{"formula": "tetragonal VGe2 (vanadium digermanide)", "sg": "I4/mmm, tetragonal", "xc": "SCAN", "remark": "doubtful: it includes the strain energy of another functional's geometry", "formation energy [eV/atom]": -0.19}
{"formula": "tetragonal FeIr4In3", "sg": "P4/mmm, tetragonal", "case": "-2.4% biaxial strain in the (001) plane", "xc": "PBEsol", "remark": "doubtful", "magnetocrystalline anisotropy (positive for an easy axis) [meV/atom]": 0.492, "magnetocrystalline anisotropy per volume (positive for an easy axis) [MJ/m³]": 5.077}